r²SCAN ΔSCF on r²SCAN+rVV10 geometries predicts that an O atom (in C2H6AlO; bonded to H and Al) of the adsorbed product of the step O-AlEt2* + H2O → O-AlEt(OH)* + C2H6 (earlier: AlEt3 monomer binds at O-H and loses Et as C2H6) on a-Ta$_2$O$_5$ with OH coverage of 4.7 nm⁻² (coverage 0.79 per nm²) (remark: its lab check passed, but had no case like this; one small patch, and a learned potential made the glass; the surface is metastable, as it has a lower form; the product may have lower forms) has an O 1s BE (vs. E$_{vac}$ of the adsorbate-free surface, one-point calibration to experiment) of 535.12 eV, a XPS chemical shift of O 1s from the substrate component of -0.11 eV, an O 1s CLS in the initial-state approximation, relative to the substrate peak of -2.05 eV and a screening component of the substrate-referenced oxygen 1s binding-energy shift of 1.94 eV. r²SCAN ΔSCF on r²SCAN+rVV10 geometries gives a surface O atom (bonded to Si, and to Si of the adsorbate; level with the adsorbate-free surface's top heavy atom) beside the adsorbed product of the step O-SiH2(NHtBu)* + O3 → O-SiH(NHtBu)(OOOH)* (earlier: SiH2(NHtBu)2 binds at O-H and loses NHtBu as tBuNH2) on hydroxylated α-cristobalite SiO$_2$(101) (single silanols, 4.9 OH/nm²) (coverage 0.61 per nm²) (remark: its lab check passed, but had no case like this; the product may have lower forms) an O 1s BE (vs. E$_{vac}$ of the adsorbate-free surface, one-point calibration to experiment) of 538.04 eV, a XPS chemical shift of O 1s from the substrate component of 0.07 eV, an O 1s CLS in the initial-state approximation, relative to the substrate peak of 0.04 eV and a screening component of the substrate-referenced oxygen 1s binding-energy shift of 0.03 eV. r²SCAN ΔSCF on r²SCAN+rVV10 geometries gives an O atom (bonded to C and Ti, and to Hf of the surface; one of 2 alike) of intact adsorbed Ti(OiPr)4 on hydroxylated ($\bar{1}$11) face of monoclinic-phase HfO$_2$ bearing 2.3 terminal and 2.3 bridging OH groups per square nanometer (coverage 0.57 per nm²) (remark: its lab check passed, but had no case like this) an O 1s BE (vs. E$_{vac}$ of the adsorbate-free surface, one-point calibration to experiment) of 536.11 eV, a XPS chemical shift of O 1s from the substrate component of 0.90 eV, an O 1s CLS in the initial-state approximation, relative to the substrate peak of 0.48 eV and a screening component of the substrate-referenced oxygen 1s binding-energy shift of 0.42 eV. r²SCAN ΔSCF on HSE06 geometries gives the mean line of the regular O atoms inside the amorphous SiO2 on the channel's lower face in a stack of HfO2/SiO2 on Si0.5Ge0.5(001) strained to Si (remark: one small model of the interface; the alloy is an ordered stand-in; includes this model's interface dipole) an O 1s line position on the binding-energy scale (Si$_{0.5}$Ge$_{0.5}$ VBM at zero, calibrated to one measured line) of 532.78 eV. r²SCAN ΔSCF on r²SCAN+rVV10 geometries predicts that an O atom (bonded to C; O-C 1.15 Å) of intact adsorbed Mo(CO)6 on clean hexagonal La$_2$O$_3$(0001) (coverage 0.83 per nm²) (remark: its lab check passed, but had no case like this; a bond of the surface opens; a little less sure, as it converged slowly) has an O 1s BE (vs. E$_{vac}$ of the adsorbate-free surface, one-point calibration to experiment) of 537.37 eV. RPBE ΔSCF on r²SCAN+rVV10 geometries gives an O atom (bonded to C, and to 2 Co of the surface) of intact adsorbed tricarbonyl(1,3-cyclohexadiene)ruthenium on bare (0001)-oriented cobalt surface (coverage 1.19 per nm²) (remark: its lab check passed, but had no case like this) a BE(O 1s) relative to the Fermi edge with single-line experimental calibration of 531.48 eV. r²SCAN ΔSCF on r²SCAN+rVV10 geometries gives an O atom (in HO2; bonded to H and O, and to Ti of the surface; donating an H bond to O) of the adsorbed product of the step OH* + H2O2 → OOH* + H2O on anatase TiO$_2$(001) hydroxylated to 4.7 terminal OH groups/nm² (coverage 0.78 per nm²) (remark: the real surface's full reconstruction is left out; the product may have lower forms; less sure, as electrons probably drifted into a level that the hole pulls down) an O 1s BE (vs. E$_{vac}$ of the adsorbate-free surface, one-point calibration to experiment) of 539.20 eV, a XPS chemical shift of O 1s from the substrate component of 3.55 eV and a screening component of the substrate-referenced oxygen 1s binding-energy shift of 1.20 eV. RPBE ΔSCF on r²SCAN+rVV10 geometries gives an O atom (in CH2O; bonded to C, and to 2 Pt of the surface) of the adsorbed product of the step OMe* → H2C=O* + H* (earlier: OMe is adsorbed alone) on bare Pt(111) (coverage 0.94 per nm²) (remark: the program warned about the relaxation's electronic state; the product may have lower forms) a BE(O 1s) relative to the Fermi edge with single-line experimental calibration of 530.35 eV. r²SCAN ΔSCF on r²SCAN+rVV10 geometries predicts that a surface O atom (bonded to 3 Zn, and to B of the adsorbate; 1.5 Å below the adsorbate-free surface's top heavy atom) beside the adsorbed product of the step O-H* + BCl3 → O-BCl2* + HCl on hydroxylated wurtzite ZnO(10$\bar{1}$0) slab with surface densities of 3.0 terminal OH, 3.0 bridging OH and 3.0 H$_2$O per nm² (coverage 0.75 per nm²) (remark: its lab check passed, but had no case like this; the product may have lower forms) has an O 1s BE (vs. E$_{vac}$ of the adsorbate-free surface, one-point calibration to experiment) of 536.25 eV, a XPS chemical shift of O 1s from the substrate component of 1.29 eV, an O 1s CLS in the initial-state approximation, relative to the substrate peak of 0.74 eV and a screening component of the substrate-referenced oxygen 1s binding-energy shift of 0.55 eV. PBEsol ΔSCF on r²SCAN geometries predicts that an O atom (bonded to 2 Hf at 2.03 to 2.16 Å and 1 Zr at 2.05 Å; 2.9 Å from the defect's centre; 4.2 Å into the orthorhombic Hf0.5Zr0.5O2 from the electrode's outer plane that the polarization points away from) at Al on Zr's site (3.1 Å into the orthorhombic Hf0.5Zr0.5O2 from the electrode's outer plane that the polarization points away from) in a stack of o-Hf$_{0.5}$Zr$_{0.5}$O$_2$ layer with TiN(111) contacts on both sides and a surplus of 5.6 O atoms per nm² (remark: atoms' shifts narrowly missed their lab check; one small model of the interface; the oxide has a head-to-head domain wall; the oxide's binding energies are probably too high) has an O 1s CEBE (zero at E$_F$, scale calibrated to one measured line) of 531.22 eV. RPBE ΔSCF on r²SCAN+rVV10 geometries predicts that an O atom (bonded to C) of intact adsorbed tricarbonyl(1,3-cyclohexadiene)ruthenium on bare (110)-oriented tungsten surface (coverage 0.88 per nm²) (remark: its lab check passed, but had no case like this; partly dissociated, with a bond stretched by over 18%; a charge-transfer final state, so the main line may lie higher) has a BE(O 1s) relative to the Fermi edge with single-line experimental calibration of 532.47 eV. RPBE ΔSCF on r²SCAN+rVV10 geometries predicts that an O atom (bonded to C and Hf, and to Ru of the surface; one of 3 alike) of intact adsorbed Hf(OtBu)4 on bare (0001)-oriented ruthenium surface (coverage 0.63 per nm²) (remark: its lab check passed, but had no case like this) has a BE(O 1s) relative to the Fermi edge with single-line experimental calibration of 530.86 eV. r²SCAN ΔSCF on r²SCAN+rVV10 geometries gives an O atom (in C2H3O2; bonded to C; accepting 2 H bonds from O) of reacted acetic acid (split into C2H3O2 (on Zr) and H (on O)) on surface-hydroxylated m-ZrO$_2$(001) (7.5 OH_br/nm²) (coverage 0.93 per nm²) (remark: its lab check passed, but had no case like this; other products may be lower) an O 1s BE (vs. E$_{vac}$ of the adsorbate-free surface, one-point calibration to experiment) of 536.55 eV, a XPS chemical shift of O 1s from the substrate component of 1.52 eV, an O 1s CLS in the initial-state approximation, relative to the substrate peak of 0.14 eV and a screening component of the substrate-referenced oxygen 1s binding-energy shift of 1.38 eV. PBEsol ΔSCF on r²SCAN+rVV10 geometries gives an O atom (in C3H7O; bonded to C, and to Si of the surface) of reacted iPrOH (split into C3H7O (on Si) and H (on N)) on clean β-Si$_3$N$_4$(0001) surface (coverage 0.67 per nm²) (remark: its lab check passed, but had no case like this; the surface is metastable, as it has a lower form; other products may be lower) an O 1s BE (vs. E$_{vac}$ of the adsorbate-free surface, one-point calibration to experiment) of 537.10 eV. r²SCAN ΔSCF on r²SCAN+rVV10 geometries gives a surface O atom (bonded to Zn and Ga, and to Ga of the adsorbate; 0.5 Å below the adsorbate-free surface's top heavy atom) beside intact adsorbed Ga(NMe2)3 on amorphous InGaZnO4 with 6.9 OH per nm² (coverage 0.86 per nm²) (remark: its lab check passed, but had no case like this; one small patch, and a learned potential made the glass; the surface is metastable, as it has a lower form; a bond of the surface opens) an O 1s BE (vs. E$_{vac}$ of the adsorbate-free surface, one-point calibration to experiment) of 535.06 eV, a XPS chemical shift of O 1s from the substrate component of 0.52 eV, an O 1s CLS in the initial-state approximation, relative to the substrate peak of 0.05 eV and a screening component of the substrate-referenced oxygen 1s binding-energy shift of 0.47 eV. RPBE ΔSCF on r²SCAN+rVV10 geometries predicts that an O atom (in CO; bonded to C) of the adsorbed product of the step CoCp(CO)2 → Co(C5H5)(CO)* + CO* on bare (111)-oriented nickel surface (coverage 1.20 per nm²) (remark: its lab check passed, but had no case like this; the product may have lower forms) has a BE(O 1s) relative to the Fermi edge with single-line experimental calibration of 530.76 eV.